- CaCo<sub>2</sub>Si<sub>2</sub>N [I4/mmm]: r2SCAN V<sub>zz</sub> at the Ca nucleus 0.49 ×10²¹ V/m², asymmetry parameter of the electric field gradient at Ca 0.00, magnitude of e²qQ/h at the Ca site 0.487 MHz, frequency of the uppermost Ca NQR line 0.104 MHz, V<sub>zz</sub> at the Co nucleus 0.92 ×10²¹ V/m², asymmetry parameter of the electric field gradient at Co 0.00
- Na<sub>2</sub>RaFeV<sub>2</sub>O<sub>8</sub> [C2/m]: r2SCAN+U V<sub>zz</sub> at the Fe nucleus 18.7 ×10²¹ V/m², asymmetry parameter of the electric field gradient at Fe 0.07, V<sub>zz</sub> at the V nucleus -2.16 ×10²¹ V/m², asymmetry parameter of the electric field gradient at V 0.14, magnitude of e²qQ/h at the V site 2.72 MHz, frequency of the uppermost V NQR line 0.582 MHz
- Cr2MnZnN [Amm2]: r2SCAN V<sub>zz</sub> at the N nucleus 1.45 ×10²¹ V/m², asymmetry parameter of the electric field gradient at N 0.21, magnitude of e²qQ/h at the N site 0.717 MHz, frequency of the uppermost N NQR line 0.575 MHz
- Cu2CdGeSe3S [Cm]: r2SCAN V<sub>zz</sub> at the Cu nucleus -1.49 ×10²¹ V/m², asymmetry parameter of the electric field gradient at Cu 0.35, magnitude of e²qQ/h at the Cu site 7.91 MHz, frequency of the uppermost Cu NQR line 4.04 MHz, V<sub>zz</sub> at the Cd nucleus 4.45 ×10²¹ V/m², asymmetry parameter of the electric field gradient at Cd 0.05